Computed values

According to ωB97X-D3(BJ), the gas-phase ligand metathesis Ir(acac)(CO)2 + TiCl4 → IrCl(CO)2 + Ti(acac)Cl3 (acac: acetylacetonate) has an Ir-Cl distance (new bond, first product) of 2.23 Å, a Mayer bond order (MBO) of the newly formed Ir–Cl bond in the first product of 0.98, a Hirshfeld atomic charge of iridium in product 1 of 0.11 e, a length of the newly formed Ti–O bond in the second product of 1.90 Å, a Ti–O Mayer bond order in the second product (new bond) of 1.19 and a Hirshfeld charge of the titanium atom in the second product of 0.46 e.